Computed values

crystal	case	functional	remark	change in the interfacial barrier E_C − E_F on ferroelectric switching (P away from minus toward the electrode) [eV]
ferroelectric o-phase (Pca21) Hf0.5Zr0.5O2 (001) layer between two grounded Ti-terminated TiN (111) contacts	8 cation planes thick, ordered alloy, rock-salt TiN strained to fit the film, abrupt single-domain model, polarization counted from cubic fluorite, with Pt in place of the metal of the electrode's first plane at its top interface, at the bottom electrode	PBEsol on r²SCAN+rVV10 geometries	the same calculation in r2SCAN+rVV10 missed its lab check; an electrode reconstructed; includes any change in the interface's bonding	0.50
wurtzite Al0.67Sc0.33N(0001) capacitor with short-circuited Pt(111) electrodes	8 cation planes thick, ordered alloy with zigzag chains of the rarer cation, fcc Pt strained to fit the film, abrupt single-domain model, with Hf in place of all the outermost cations at its top interface, at the bottom electrode	PBEsol on r²SCAN+rVV10 geometries	the same calculation in r2SCAN+rVV10 missed its lab check; includes any change in the interface's bonding	-0.31